Ba2TaO3N (Cmcm) was studied in r2SCAN meta-GGA, where its energy offset between the first and second valence bands equals 0.84 eV. AcAgPb (P63mc) was studied in r2SCAN meta-GGA, where its formation energy from the elements equals -0.59 eV/atom. Li<sub>2</sub>RuO<sub>4</sub> (P4<sub>1</sub>22) was studied in r2SCAN meta-GGA, where its resistivity × MFP, worst axis equals 187 ×10⁻¹⁶ Ω m² and its current spin polarisation P equals 100 %. Ca<sub>8</sub>Zn<sub>4</sub>Ge<sub>5</sub>Si<sub>3</sub>O<sub>28</sub> (P1) was studied in r2SCAN shifted to the HSE06 gap, where its static index of refraction (electronic only) equals 1.72, its high-frequency dielectric constant ε<sub>∞</sub> equals 2.97, its refractive index n (λ = 589 nm) equals 1.74, its zero-frequency electronic birefringence Δn(0) equals 0.018, its Δn(589 nm) equals 0.018 and its Abbe number equals 53. Within r2SCAN meta-GGA, Ni6SnGe (P-6m2) is found to have a nickel 3d occupation number per atom of 8.9, a centroid of the occupied Ni 3d PDOS (E<sub>F</sub> = 0) of -1.89 eV, a tin 5s occupation number per atom of 1.4, a centroid of the occupied Sn 5s PDOS (E<sub>F</sub> = 0) of -8.90 eV, a tin 5p occupation number per atom of 3.0 and a centroid of the occupied Sn 5p PDOS (E<sub>F</sub> = 0) of -4.65 eV. Within r2SCAN meta-GGA, Gd3Y5O12 (P1) is found to have an effective valence band density of states (300 K) of 2.7e+20 cm⁻³, a spacing between the uppermost valence band and the next one of like spin of 0.00 eV and an energy separation between the spin-up and spin-down valence-band maxima of 0.09 eV. CsK<sub>2</sub>Sn<sub>2</sub>Br<sub>7</sub> (Imm2) was studied in r2SCAN+rVV10 shifted to the HSE06 gap, where its static index of refraction (electronic only) equals 2.05, its high-frequency dielectric constant ε<sub>∞</sub> equals 4.19, its refractive index n (λ = 589 nm) equals 2.31, its zero-frequency electronic birefringence Δn(0) equals 0.239, its Δn(589 nm) equals 0.609 and its photon energy at which the direct absorption coefficient reaches 1 μm⁻¹ equals 2.29 eV. SrFe<sub>2</sub>F<sub>6</sub> (C2/m) was studied in HSE06 hybrid DFT, where its calculated band gap equals 3.42 eV. Sn<sub>8</sub>Sb<sub>3</sub> (R-3m) was studied in r2SCAN+rVV10, where its tin 5s occupation number per atom equals 1.5, its centroid of the occupied Sn 5s PDOS (E<sub>F</sub> = 0) equals -6.94 eV, its tin 5p occupation number per atom equals 2.4, its centroid of the occupied Sn 5p PDOS (E<sub>F</sub> = 0) equals -3.19 eV, its antimony 5s occupation number per atom equals 1.7 and its centroid of the occupied Sb 5s PDOS (E<sub>F</sub> = 0) equals -9.20 eV. Within r2SCAN+rVV10, PdC<sub>10</sub>N<sub>2</sub>H<sub>10</sub>I<sub>2</sub> (C2/m) is found to have a second-order elastic constant C<sub>11</sub> of 11.9 GPa, a second-order elastic constant C<sub>12</sub> of 4.0 GPa, a second-order elastic constant C<sub>13</sub> of 8.8 GPa, a second-order elastic constant C<sub>22</sub> of 39.2 GPa, a second-order elastic constant C<sub>23</sub> of 6.3 GPa and a second-order elastic constant C<sub>33</sub> of 14.0 GPa. When ZnSe (F-43m) is measured, the pressure slope of the gap is 70 meV/GPa (direct gap E0) and the bulk modulus is 61.8 GPa. Within r2SCAN meta-GGA, wurtzite ZnSe is found to have a first-order pressure coefficient of the electronic gap of 65.9 meV/GPa, a calculated ∂E<sub>g</sub>/∂(ln V) of -4.28 eV, a calculated direct band gap deformation potential ∂E<sub>g</sub>,dir/∂ln V of -4.28 eV and a bulk modulus B of 64.9 GPa. Sb (Pmma) was studied in r2SCAN+rVV10, where its Im ε<sub>inter</sub> at ħω = 3 eV equals 5.8 and its Im ε<sub>inter</sub> at ħω = 5 eV equals 2.5. NiIr<sub>2</sub>Zn (C2/m) was studied in r2SCAN meta-GGA, where its resistivity × MFP, worst axis equals 13.7 ×10⁻¹⁶ Ω m² and its current spin polarisation P equals 12 %. NiIr<sub>2</sub>Se<sub>4</sub> (Fd-3m) was studied in r2SCAN meta-GGA, where its mean Bader charge on nickel atoms equals 0.35 e, its mean Bader charge on iridium atoms equals 0.24 e and its mean Bader charge on selenium atoms equals -0.21 e. LaCu<sub>3</sub>Zn<sub>2</sub> (Cmcm) was studied in r2SCAN meta-GGA, where its σ<sub>abs</sub>/V for a small spherical nanoparticle in water at λ = 400–700 nm equals 21 μm²/μm³ and its σ<sub>abs</sub>/V for a small spherical nanoparticle in water at λ = 700–1350 nm equals 4.5 μm²/μm³. Sc<sub>6</sub>FeAl<sub>2</sub> (P-62m) was studied in r2SCAN meta-GGA, where its net spin moment equals 0.09 Bohr magnetons per atom. Within r2SCAN+U shifted to the HSE06 gap, Fe2TeO6 (P42/mnm) is found to have a refractive index perpendicular to the c axis at 589 nm of 2.21 and an index of refraction for c-polarized light (589 nm) of 2.34. Within r2SCAN+rVV10, Bi3Na3S8U (R-3m) is found to have a spacing between the uppermost valence band and the next one of like spin of 0.01 eV. Within r2SCAN meta-GGA, ordered Hf<sub>1.5</sub>Ti<sub>1.5</sub>Al (Pmmm) is found to have a bulk modulus B of 104 GPa. Sc<sub>2</sub>CoPtGa<sub>4</sub> (Amm2) was studied in r2SCAN meta-GGA, where its formation energy from the elements equals -0.71 eV/atom. Within r2SCAN meta-GGA, NiUS<sub>3</sub> (Pnma) is found to have a second-order elastic constant C<sub>11</sub> of 97.1 GPa, a second-order elastic constant C<sub>12</sub> of 83.4 GPa, a second-order elastic constant C<sub>13</sub> of 48.3 GPa, a second-order elastic constant C<sub>22</sub> of 183 GPa, a second-order elastic constant C<sub>23</sub> of 65.3 GPa and a second-order elastic constant C<sub>33</sub> of 94.9 GPa. Within r2SCAN meta-GGA, Y<sub>5</sub>Ga<sub>2</sub>Si<sub>2</sub> (Cmce) is found to have a ħω_p (intraband, unscreened) of 2.19 eV, a lowest principal unscreened plasma frequency of 1.91 eV, a ħω of the lowest plasmon of 14.00 eV, a total solar absorptance of an opaque surface of 49 %, a fraction of daylight transmitted by a 10-nm-thick film of 32 % and a hyperbolic window width of 0.00 eV. Ni<sub>2</sub>Rh<sub>4</sub>GaAl (P4/mmm) was studied in r2SCAN meta-GGA, where its ħω_p (intraband, unscreened) equals 4.53 eV, its ħω of the lowest plasmon equals 19.25 eV, its total solar absorptance of an opaque surface equals 39 %, its fraction of daylight transmitted by a 10-nm-thick film equals 16 %, its hyperbolic window width equals 0.00 eV and its avg. Im ε<sub>inter</sub> for λ from 800 to 2500 nm equals 26. TiZn<sub>2</sub>Sn (P4/mmm) was studied in r2SCAN meta-GGA, where its Re(ε) at 633 nm equals 7.7 and its imaginary permittivity ε″ at 633 nm equals 21. Hf<sub>2</sub>BSe (R-3m) was studied in r2SCAN meta-GGA, where its CIELAB lightness L* equals 68, its CIELAB a* (+ red, − green) equals 4, its CIE b* equals 4 and its C* equals 5. Within r2SCAN + spin-orbit coupling, Bi<sub>2</sub>OSe<sub>2</sub> (Ibam) is found to have a valence-band spin-splitting energy of 0.00 meV, a valence-band linear Rashba/Dresselhaus spin-splitting coefficient of 0.00 eV Å, a spin splitting of the conduction band of 0.00 meV and a coefficient α of the linear-in-k spin splitting in the conduction band of 0.00 eV Å. TiV<sub>2</sub>Pd<sub>9</sub> (P4/mmm) was studied in r2SCAN meta-GGA, where its mean Bader charge on titanium atoms equals 1.60 e, its mean Bader charge on vanadium atoms equals 1.27 e and its mean Bader charge on palladium atoms equals -0.46 e. K<sub>2</sub>SrCdP<sub>2</sub> (Pmc2<sub>1</sub>) was studied in r2SCAN+rVV10 shifted to the HSE06 gap, where its n<sub>a</sub>(589 nm) equals 3.17, its index of refraction along b at a wavelength of 589 nm equals 3.09 and its index of refraction for c-polarized light (589 nm) equals 3.16. Within r2SCAN meta-GGA, CuAsTeO6 (P-31c) is found to have a closest As–O contact distance of 1.86 Å, a closest Te–O contact distance of 1.96 Å and a closest Cu–O contact distance of 2.24 Å. Within r2SCAN meta-GGA, Ni<sub>4</sub>Rh<sub>3</sub>Zn (I4/mmm) is found to have a Ni magnetic moment of 0.89 μB. Within r2SCAN+rVV10, AgIn<sub>5</sub>S<sub>8</sub> (P-42m) is found to have a closest In–S contact distance of 2.43 Å and a closest Ag–S contact distance of 2.54 Å. Within r2SCAN+rVV10, CsK2Sb2Br9 (P-3m1) is found to have an electron band mass of 0.43 m_e.